Simulation summary

r2SCAN+rVV10 predicts that AuCsSe₃ (C2/c) (at T = 300 K) has a frequency below which heat is carried in 100 nm grains (50%) of 25 cm-1 and a frequency below which heat is carried in 100 nm grains (90%) of 75 cm-1.

r2SCAN meta-GGA gives ZrPdKF₇ (Pnna) (at T = 300 K) a frequency below which heat is carried in 100 nm grains (50%) of 52 cm-1 and a frequency below which heat is carried in 100 nm grains (90%) of 336 cm-1.

r2SCAN meta-GGA predicts that Mg₂SnO₄ (magnesium orthostannate) (Pbam) (at T = 600 K) has a frequency below which heat is carried in 100 nm grains (50%) of 123 cm-1 and a frequency below which heat is carried in 100 nm grains (90%) of 384 cm-1.

r2SCAN+rVV10 gives AlSbSe₄ (C2/m) (at T = 300 K) a frequency below which heat is carried in 100 nm grains (50%) of 63 cm-1 and a frequency below which heat is carried in 100 nm grains (90%) of 110 cm-1.

r2SCAN meta-GGA gives GaSr₂BaO₄F (I4/mcm) (at T = 600 K) a frequency below which heat is carried in 100 nm grains (50%) of 66 cm-1 and a frequency below which heat is carried in 100 nm grains (90%) of 271 cm-1.

r2SCAN meta-GGA gives Zn2P2S7 (C2) (at 600 K) a frequency below which heat is carried in 100 nm grains (50%) of 43 cm-1 and a frequency below which heat is carried in 100 nm grains (90%) of 74 cm-1.

r2SCAN meta-GGA gives GaSbO₄ (gallium antimonate) (P2₁/c) (at T = 300 K) a frequency below which heat is carried in 100 nm grains (50%) of 128 cm-1 and a frequency below which heat is carried in 100 nm grains (90%) of 292 cm-1.

r2SCAN meta-GGA gives MnMg₆S₈ (Fm3̄m) (at T = 300 K) a frequency below which heat is carried in 100 nm grains (50%) of 112 cm-1 and a frequency below which heat is carried in 100 nm grains (90%) of 253 cm-1.